Computed values

| Formula | Symmetry | System | Functional | Remark | Result |
|---|---|---|---|---|---|
| YAu2Al | Fm-3m | - | GGA-PBEsol | - | average volume per atom 19.1 A^3/atom |
| La2CN2O2 | P-3m1 | - | GGA-PBEsol | - | unit-cell edge length a 3.968 Å; lattice parameter c 8.322 Å; ρ_calc 5.120 g/cm3; mean nearest-neighbour distance 1.888 Å |
| TaTi5C4Si2 | P3m1 | - | SevenNet-l3i5 (machine-learned potential) | without LO-TO splitting | highest phonon wavenumber at q = 0 (without LO–TO splitting) 653 cm⁻¹ |
| Cd3Se2Te | Pmm2 | lattice parameters set to Hg3Se2Te values | HSE | - | calculated band gap 1.30 eV |
| Sc3PdGa3Ge2 | P-62m | - | LAK | - | near-Fermi-level density of states (DOS, window half-width ≈ 0.2 eV) 0.409 states/eV per atom |
| Cu2Al3 | P-3m1 | - | optB88-vdW | - | near-Fermi-level density of states (DOS, window half-width ≈ 0.2 eV) 0.251 states/eV per atom |
| BaWS4 | I41/amd | - | RS-DDH | - | calculated band gap 2.91 eV |
| aluminum orthoniobate | Pnc2 | - | LDA | doubtful | directionally averaged hole effective mass (harmonic mean) 1.959 mₑ |
| ordered Cs0.5K0.5HS | Pm | - | GGA-PBEsol | - | average volume per atom 26.5 A^3/atom |
| Ti2Pd2NiCuZn2 | P-4m2 | - | PET-OMat-S (machine-learned potential) | without LO-TO splitting | highest phonon wavenumber at q = 0 (without LO–TO splitting) 237 cm⁻¹ |
| Sr2AuP | R3m | - | GGA-PBEsol | doubtful | directionally averaged hole effective mass (harmonic mean) 1.597 mₑ |
| BaCd2N2 | P-3m1 | - | BEEF-vdW | - | min. optical phonon freq. at Γ (imag. as negative) 81.56 cm⁻¹ |
| CaLaNi2As2 | P-3m1 | - | r²SCAN+rVV10 | - | near-Fermi-level density of states (DOS, window half-width ≈ 0.2 eV) 0.385 states/eV per atom |
| TiPdAg2 | Pmmn | - | r²SCAN | - | near-Fermi-level density of states (DOS, window half-width ≈ 0.2 eV) 0.651 states/eV per atom |
| Sr2ScNbO6 | Fm-3m | - | MACE-MPA-0 (machine-learned potential) | - | modulus of rigidity (Hill average) 86.05 GPa; Young's modulus (Voigt–Reuss–Hill average) 215.6 GPa; elastic tensor component C11 281.6 GPa; elastic tensor component C12 77.10 GPa; elastic tensor component C44 76.67 GPa; Voigt-Reuss-Hill Poisson ratio ν_VRH 0.253 |
| ordered Cs0.5K0.5CdAs0.75P0.25 | Cm | - | PET-MAD-S 1.6 (machine-learned potential) | - | E_form -0.53 eV per atom |